According to PBEsol on HSE06 geometries, a copper substitutional on silicon (CuSi) in 4H-silicon carbide (4H polytype, charge -2, spin 1/2, on the hexagonal site of Si, about Cs symmetry, nucleus: C with 4 Si at 1.88 to 1.91 Å, 4.75 Å from the atom with the most spin, mean of 2 alike) has an A_iso(¹³C) of 8.69 MHz, a dipolar ¹³C hyperfine coupling constant T (A∥ = a_iso + 2T) of 5.00 MHz and a spin density integrated over the atom's Voronoi cell of 0.043 electrons.